First-principles data

With HSE06, we obtain for Ta(Mg) in cubic Mg2SiO4 (dimagnesium silicate) (Fd-3m, No. 227) (1 out of 8) a lattice constant a of 5.757 Å, a lattice constant c of 8.223 Å, a mean distance from the doped site to its 6 nearest neighbours of 2.162 Å and a change in volume per atom of 4.122 %.

Calculations on Pd(Zn) in chalcopyrite zinc tin diarsenide (I-42d, No. 122) (1 out of 8) with HSE06 (remark: doubtful) yield a substitution energy of 1.14 eV.

With PBEsol, we obtain for tetragonal Ag3Te2(001) surface (P-421m, No. 113) (10.2 Å thick film) a work function of 5.01 eV.

With HSE06, we obtain for Pd substituting for Ga in wurtzite GaAs (P63mc) (1 in 18) (remark: doubtful: it includes the strain energy of another functional's geometry) a substitution energy of 2.13 eV.

Calculations on rhombohedral NiGaO3(110) surface (R-3, No. 148) (8.0 Å thick film) with HSE03 (remark: doubtful: it includes the strain energy of another functional's geometry) yield a surface energy of 1.31 J/m2.

With HSE06, we obtain for Hf8Co4Sn3Sb (Cm) a density of states within about 0.4 eV of the Fermi level of 0.504 states/eV per atom.

With r²SCAN+D3(BJ), we obtain for rhombohedral Y4RuCu2Zn(11-20) surface (R-3m, No. 166) (7.3 Å thick film) a density of states within about 0.2 eV of the Fermi level of 0.746 states/eV per atom.

Calculations on a (110) film of SrSiAs2 (about 10 Å thick (on the ordered crystal's own axes), with Bi for the outermost As) with WC yield an ionization energy of 4.19 eV.

With r²SCAN+SOC, we obtain for orthorhombic InSn(001) surface (Pmmn, No. 59) (20.1 Å thick film) a theoretical band gap of 0.00 eV. As measured, bulk InSn (phase not stated) has a band gap of 0 eV (a metal, no gap).

Calculations on tetragonal MgTiIrPt (I-4m2, No. 119) with SevenNet-l3i5 (machine-learned potential) yield a shear modulus (Hill average) of 43.72 GPa, a Young's modulus (Hill average) of 121.8 GPa, an elastic constant C11 of 234.2 GPa, an elastic constant C12 of 142.1 GPa, an elastic constant C13 of 181.3 GPa and an elastic constant C33 of 243.1 GPa.

Calculations on Ag substituting for Sn in CaSn2Br6 (C2/m) (1 in 6) with HSE06 yield a theoretical widest gap near the Fermi level of 3.030 eV and a theoretical gap between filled and empty levels of 0.000 eV.

With r²SCAN+SOC, we obtain for orthorhombic Ag7Cu3(010) surface (Amm2, No. 38) (7.9 Å thick film) a density of states within about 0.2 eV of the Fermi level of 0.256 states/eV per atom.

With DD-RSH-CAM, we obtain for a neutral Au vacancy in KAuC2 (P4/mmm) (32-atom cell) a theoretical widest gap near the Fermi level of 2.399 eV, a theoretical gap between filled and empty levels of 0.937 eV, a net spin moment of the cell of 1 μB and a largest spin moment on one atom of 0.205 μB.

With HISS+SOC, we obtain for tetragonal Nb2WGe2 (P4/mbm, No. 127) a volume of 15.8 Å³/atom.

Calculations on Zr(Ta) in tetragonal TaPd (P4/nmm, No. 129) (1 out of 16) with MS1 (remark: doubtful: it includes the strain energy of another functional's geometry) yield a substitution energy of -0.56 eV.

With rVV10, we obtain for In(Ta) in 3R-tantalum(IV) selenide (In doping level: 8.33%) (remark: doubtful: the cells may differ in a second way, such as a distortion that only some of them made, so their differences needn't come from the stated change) a density of states within about 0.4 eV of the Fermi level of 0.588 states/eV per atom.